Computed values

When Nb3MoAl2C2 (space group P3m1) is calculated with r2SCAN, the electronic density of states near the Fermi level (within about 0.2 eV) is 0.365 states/eV per atom. When TiNbAu (space group #129) (uniaxially strained by +2.4% along [100]) is calculated with MACE-MPA-0 (machine-learned potential), the strain-induced change in total energy is 3.449 meV per atom and the uniaxial stress (tension positive) is 2.638 GPa. When RbK4AuP2 (space group R-3m) is calculated with MS1, the conduction-band effective mass is 0.30 m_e. We ran MS0 on Ca3SeTe2 (space group P-3m1) and found that its theoretical band gap E$_{g}$ is 2.1 eV. When Nb$_{3}$P$_{2}$ (space group #127) is calculated with PBEsol, the mean atomic volume is 15 A^3/atom. We ran PBEsol on BaCa2SeO6 (space group R-3) (-2% biaxial strain in the (0001) plane) and found that its mean atomic volume is 14 A^3/atom. We ran r2SCAN on ZnHfF$_{6}$ (space group #148) and found that its mean high-frequency relative permittivity is 2.199, its direction-averaged n(0) is 1.483 and its refractive index difference n$_{e}$ − n$_{o}$ is 0.009. We ran MACE-MPA-0 (machine-learned potential) on Pb$_{2}$Sn$_{2}$SeTe$_{3}$ (space group #160) and found that its c$_{44}$ is 17.50 GPa, its VRH Poisson's ratio is 0.295, its longitudinal wave speed c$_{L}$ in a polycrystal is 2.728 km s⁻¹, its transverse sound velocity v$_{t}$ of the polycrystalline aggregate is 1.471 km s⁻¹ and its Debye temperature derived from elastic moduli is 152.7 K.